First-principles data

| Compound | System | Theory | Remark | Result |
|---|---|---|---|---|
| F_i defect in amorphous In-Ga-Zn oxide, cation ratio In:Ga:Zn = 4:2:3 | average over sites | DD-PBE0 + transition-state theory with r2SCAN prefactors | a learned potential made the glass; not checked against measurements; a lower hop is often missed; one hop doesn't show how mobile it is | log10 of the lowest-barrier F jump rate, s⁻¹, charge state -1, T = 100 °C -4.2; log10 of the lowest-barrier F jump rate, s⁻¹, charge state -1, T = 250 °C 0.8; log10 of the lowest-barrier F jump rate, s⁻¹, charge state -1, T = 400 °C 3.5 |
| H_i defect in amorphous Ga-Sn-Zn oxide, cation ratio Ga:Sn:Zn = 1:2:4 | average over sites | HSE06 (relaxed in HSE06) + transition-state theory with r2SCAN prefactors | a learned potential made the glass; not checked against measurements | log10 proton-transfer rate constant (s⁻¹) at 100 °C, O–H···O → O···H–O, lowest-barrier hop, q = +1 4.2; log10 proton-transfer rate constant (s⁻¹) at 250 °C, O–H···O → O···H–O, lowest-barrier hop, q = +1 6.8; log10 proton-transfer rate constant (s⁻¹) at 400 °C, O–H···O → O···H–O, lowest-barrier hop, q = +1 8.2 |
| an O vacancy in amorphous In-Ga-Zn oxide (In:Ga:Zn = 2:3:1) | mean over sites | HISS + transition-state theory with r2SCAN prefactors | a learned potential made the glass; not checked against measurements; in r2SCAN it would probably ionise first at most sites; a larger cell would probably lower r2SCAN's barrier at most sites | order of magnitude (log10) of the per-second rate of the vacancy's lowest-barrier move at 400 °C, charge state 0 -2.3 |
| interstitial hydrogen in amorphous indium–gallium–tin–zinc oxide, In:Ga:Sn:Zn = 2:1:1:2 | average over sites | r2SCAN + transition-state theory | a learned potential made the glass; not checked against measurements; in r2SCAN it would probably ionise first at some sites | log10 rate constant (s⁻¹) at 100 °C for M–H → M′–H transfer over the lowest barrier, q = -1 0.8; log10 rate constant (s⁻¹) at 250 °C for M–H → M′–H transfer over the lowest barrier, q = -1 4.4; log10 rate constant (s⁻¹) at 400 °C for M–H → M′–H transfer over the lowest barrier, q = -1 6.4 |
| two H trapped at one O vacancy in amorphous In–Zn–O with an In:Zn cation ratio of 1:2 | average over sites | DD-PBE0 + transition-state theory with r2SCAN prefactors | a learned potential made the glass; not checked against measurements | log10 rate constant (s⁻¹) at 100 °C for M–H → M′–H transfer over the lowest barrier, q = 0 4.3; log10 rate constant (s⁻¹) at 250 °C for M–H → M′–H transfer over the lowest barrier, q = 0 6.9; log10 rate constant (s⁻¹) at 400 °C for M–H → M′–H transfer over the lowest barrier, q = 0 8.3 |